Computed values

Task: estimate the r2SCAN meta-GGA result for a (101) slab of Rh₂HfGa intermetallic (space group I4/mmm).
Answer: surface energy 2.30 J/m2

Task: estimate the r2SCAN meta-GGA result for the (11-20) surface of HfTa2Co2CuInSn2 (space group P3m1) (no spin).
Answer: surface energy 2.21 J/m2

Task: estimate the r2SCAN meta-GGA result for ordered Sn₀.₀₂₅Ge₀.₆₂₅Si₀.₃₅(311) surface (space group P-4) (remark: may be polar).
Answer: surface energy 1.32 J/m2

Q: What does r2SCAN meta-GGA give for the (100) surface of Ba16GdSc15O40 (space group P1)?
A: The surface energy is 0.83 J/m2.

Q: What does r2SCAN meta-GGA give for a (11-22) slab of BaMg₂Bi₂ intermetallic (space group P-3m1)?
A: The surface energy is 0.55 J/m2.

Task: estimate the r2SCAN+rVV10 result for a (0001) slab of barium thorium germanide (Ba₃Th₂Ge₃) (space group P6₃/mcm).
Answer: surface energy 0.69 J/m2

Q: What does r2SCAN meta-GGA give for a (201) slab of ytterbium hafnium oxide (Yb₂Hf₃O₈) (space group P-1) (remark: may be polar)?
A: The surface energy is 1.21 J/m2.

Q: What does r2SCAN meta-GGA give for a (100) slab of actinium arsenide (AcAs) (space group Fm-3m)?
A: The surface energy is 0.60 J/m2.

Task: estimate the r2SCAN meta-GGA result for AlGeSi₂W₂(010) surface (space group Aem2).
Answer: surface energy 2.25 J/m2

Q: What does r2SCAN meta-GGA give for a (0001) slab of hafnium titanium ruthenium germanide (HfTiRu₄Ge₂) (space group R-3m) (remark: may be polar)?
A: The surface energy is 2.72 J/m2.

Q: What does r2SCAN+U give for a (100) slab of zinc nickel manganese oxide (Zn₅Ni₂₄MnO₃₀) (space group C2/m)?
A: The surface energy is 1.77 J/m2.

Task: estimate the r2SCAN meta-GGA result for HfO₄S₅Y₂Zn₄(116) surface (space group P-4m2).
Answer: surface energy 0.93 J/m2

Task: estimate the r2SCAN meta-GGA result for a (10-14) slab of rubidium yttrium oxide (RbYO₂) (space group R-3m).
Answer: surface energy 0.59 J/m2

Q: What does RPBE give for a (100) slab of Ta₄Ni₂₅ intermetallic (space group I-43m) (nonmagnetic calculation)?
A: The surface energy is 1.78 J/m2.

Q: What does r2SCAN+rVV10 give for the (001) surface of MgSnO2(OH)2 (space group Pm)?
A: The surface energy is 0.72 J/m2.

Task: estimate the r2SCAN meta-GGA result for Al₂GaN₅SiZn(10-4) surface (space group P2₁).
Answer: surface energy 2.14 J/m2